Compound; Symmetry; Case; Theory; Remark; Result
AgNi2IO6; #146; -2% biaxial strain in the (0001) plane; HSE06; not the ground state; mean atomic volume 11.4 Å^3/atom
Mg4YSe5; I4/mmm; -; GGA-PBEsol; -; D(E) averaged from about 0.2 eV below to about 0.2 eV above E_F 0.201 states/eV per atom